Simulation summary

## amorphous InGaZnO4 of low density (5.53 g/cm³), Ga atom (bonded to 4 O at 1.82 to 1.86 Å), defect-free, quenched sample 1
r2SCAN with semicore states results
remark: such values missed their lab check; a learned potential made the glass
⁷¹Ga quadrupolar coupling constant C_Q: 13.0 MHz

## non-crystalline Ga2O3, Ga atom (bonded to 4 O; 3.84 Å from the defect) at interstitial H (charge -1; as a hydroxyl; nearest metals Ga at 2.4 Å, Ga at 2.4 Å, Ga at 2.8 Å, Ga at 3.0 Å and Ga at 3.3 Å)
HSE06 on r2SCAN geometries results
remark: such values missed their lab check; a learned potential made the glass; metals trap two of the electrons, and in HSE06 such forms are almost never as stable as charge +1; includes a lasting rearrangement of the glass
⁷¹Ga quadrupolar coupling constant C_Q: 21.6 MHz